DFT results

We ran WC on orthorhombic Al1 Pd2(100) surface [Pnma] (10.8 Å film) and found that its density of states within about 0.2 eV of the Fermi energy is 0.399 states/eV per atom.
We ran r2SCAN on Pd substituting for Cu (site 1 of 3) in AuCu6Sn5 [P-6m2] (1 in 18) and found that its density of states within about 0.4 eV of the Fermi energy is 0.339 states/eV per atom.
We ran PBEsol on the (11-20) surface of TaCrB4 [P6/mmm] (7.6 Å film) and found that its E_surf is 3.01 J m-2.
When tetragonal Pd1 Sn2 Sr1 Zn1 [P4/nmm] is calculated with rev-vdW-DF2, the density of states within about 0.2 eV of the Fermi energy is 0.406 states/eV per atom.
When the point defect K_{Ca} in monoclinic Ba2 Ca1 O6 Ta1 [C2/m] (1 in 4) is calculated with PBEsol, the density of states within about 0.4 eV of the Fermi energy is 0.963 states/eV per atom.
When a thin (101)-oriented layer of Ir1 Ta1 (about 11 Å thick ({210} on the underlying cubic axes), with Co for the outermost Ir) is calculated with r2SCAN, the work function φ is 4.59 eV.
When tetragonal Cd1 Sn6 Te8 Zn1 [I4/mmm] is calculated with r2SCAN, the E_f is -0.26 eV atom⁻¹.
We ran r²SCAN+D3(BJ)-ATM on the point defect v_{V}[0] (next to 13 V and 1 Zn) in rhombohedral V7 Zn1 [R-3m] (32-atom cell) and found that its density of states within about 0.4 eV of the Fermi energy is 1.173 states/eV per atom.